Calculated properties

Crystal; Space group; Functional; Distance between the nearest nitrogen and hydrogen atoms [Å]; Distance between the nearest carbon and hydrogen atoms [Å]; Distance between the nearest carbon and oxygen atoms [Å]; Distance between the nearest oxygen and nitrogen atoms [Å]; Distance between the nearest carbon and nitrogen atoms [Å]; Distance between the nearest mercury and nitrogen atoms [Å]
C12H12HgN6O8; P-1; r2SCAN+rVV10; 1.02; 1.08; 1.24; 1.25; 1.32; 2.22